formula  space group  system  theory  remark  result  observed
Al2As3In2Sb  Amm2, #38  -  MACE-MPA-0 (machine-learned potential)  -  Hill shear modulus 24.43 GPa; Hill-averaged Young's modulus 64.10 GPa; maximum zone-centre vibrational frequency of the computational cell 318.0 cm⁻¹; Poisson's ratio (Voigt–Reuss–Hill average) 0.312; empirically predicted hardness H_V 3.689 GPa; longitudinal wave velocity of the polycrystalline aggregate 4.358 km s⁻¹  -
SnGe3  P63mc  neutral Sn vacancy, 32-atom cell  TPSS  -  density of states within about 0.4 eV of the Fermi energy 0.227 states/eV per atom  -
Cu2GaAlO4  P-3m1  (10-10) surface, 5.0 Å film  DFT (LDA)  -  E_vac − E_VBM 5.30 eV  -
HfO8Si2Zr  I-4m2, #119  neutral V_Si center (site 1 of 2), 36-atom cell  DFT-PBEsol  -  mean outward relaxation of the nearest neighbours around the defect 0.048 Å; largest displacement of a host atom 0.075 Å  -
Ge2N4Sn  P2_1/m, #11  -  DFT-PBE  -  electron effective mass 0.17 m0  -
Li2N2Zr  P-3m1, #164  -  DFT-PBEsol  -  computed bandgap energy 1.69 eV  -
BrGePSn  -  ultrathin sheet  MACE-MPA-0 (machine-learned potential)  doubtful: it relaxed to a cell whose proportions differ from the given one's by over 8%  in-plane ⟨Y_2D⟩ 30.11 N/m  -
Pb5S4Se  R-3m, #166  -  MACE-MPA-0 (machine-learned potential)  -  B_0 48 GPa  -
BaSr3Zr4O12  Im-3m  -  DFT-PBE  doubtful: the cell and its end members may not have kept one structure  E_mix (ref. BaZrO3 and SrZrO3, both Pm-3m) 0.916 meV per atom  -
Al2C4Hf3Nb3  P-3m1, #164  N_C center (next to 6 Nb), 1 in 12  DFT-PBE  -  substitution energy -0.58 eV  -
B2 ClCs  -  -  DFT-PBEsol  -  cell parameter a 4.071 Å; crystal density 4.144 g/cm³; average nearest-neighbor distance 3.525 Å; mean Cs–neighbor distance (8 nearest neighbors) 3.525 Å  a = 4.11 Å (ClCs type), density 4 g/cm³
alpha-LiNOSi  -  neutral Li_Si center, 32-atom cell, from the pure elements  DFT-PBE  -  defect formation enthalpy ΔH_f 8.47 eV  -
O9Pb3Ti2Zr  Pm, #6  -  LAK  -  computed largest spacing between adjacent energy levels near the Fermi level 2.643 eV; computed energy separation between the highest filled and lowest empty states 2.643 eV  -
MgIn3Pt4Zn4  Pmm2  -  DFT-PBE  doubtful: it includes the strain energy of another functional's geometry  E_mix (ref. MgPtZn and InPtZn, both Imma) -18.21 meV per atom  -
AcN  P6_3mc, #186  Ba_Ac center, 1 in 18  DFT-PBEsol  -  density of states within about 0.4 eV of the Fermi energy 0.213 states/eV per atom  -
CdGaInO4  Imma, #74  neutral Cd_In center, 28-atom cell, from the pure elements  DFT-PBE  -  defect formation enthalpy ΔH_f 2.81 eV  -
AsGa4P3  P-43m, #215  -  DFT-PBE  -  longitudinal wave velocity of the polycrystalline aggregate 5.635 km s⁻¹; S-wave velocity of the polycrystalline material 3.353 km s⁻¹; Debye temperature from elastic constants 397.3 K  -
Ga2SeTe  Cm, #8  ultrathin sheet, 3 layers  r²SCAN+D3(BJ)  doubtful  conduction band minimum below the vacuum level 4.00 eV  -
AlAsW(110) slab  I4mm, #107  11.6 Å film  rSCAN  -  density of states within about 0.2 eV of the Fermi energy 0.495 states/eV per atom  -
In2GaAl3P2N4  P1  -  SevenNet-0 (machine-learned potential)  -  longitudinal wave velocity of the polycrystalline aggregate 5.780 km s⁻¹; S-wave velocity of the polycrystalline material 2.920 km s⁻¹; Debye temperature from elastic constants 392.9 K  -
BiSbTe3  -  Sn_Sb center in a sheet, 1 in 4  HSE03  doubtful: a missing or small moment may come from starting with too little spin, or none  net μ_spin per cell 0.000 Bohr magnetons; max. atomic spin moment m_s 0.000 Bohr magnetons  -
Cu5Pt(010) slab  C2/m, #12  11.8 Å film  MACE-MPA-0 (machine-learned potential)  -  surface energy 1.41 J m-2  -
ZrV2CN2  P3m1  (11-20) surface, 9.1 Å film  PW91  -  electron work function 3.11 eV  -
Al2Ga3In3N8  P3m1, #156  -  DFT-PBE  -  cell parameter a 3.323 Å; cell parameter along the c axis 21.82 Å  -
GeSiTa(0001) slab  P3_212, #153  13.4 Å film  DFT (LDA)  -  density of states within about 0.2 eV of the Fermi energy 0.627 states/eV per atom  -
F3RbV  Pm-3m, #221  W_V center, 1 in 8  rev-vdW-DF2+U  -  net μ_spin per cell 0.925 Bohr magnetons; max. atomic spin moment m_s 2.733 Bohr magnetons  -
CCaFKO3(11-20) slab  P-6m2, #187  12.9 Å film  DFT-PBE  -  E_vac − E_VBM 5.72 eV  -
orthorhombic O3Sb2(001) slab  Pccn, #56  5.4 Å film  DFT-PBEsol  -  surface energy 0.69 J m-2  -
LaNbPb2S6  Pmm2, #25  -  MACE-MPA-0 (machine-learned potential)  -  maximum zone-centre vibrational frequency of the computational cell 489.8 cm⁻¹  -
CdCoF4(010) slab  Cmmm, #65  6.9 Å film  MACE-MPA-0 (machine-learned potential)  -  surface energy 0.37 J m-2  -
Cl12Cs4PbSn3  Im-3m, #229  -  DFT-PBEsol  -  computed bandgap energy 0.83 eV  -
LiNaNbO6Ta  R3, #146  -  SCAN  doubtful: it includes the strain energy of another functional's geometry  formation energy from the elements -2.89 eV per atom  -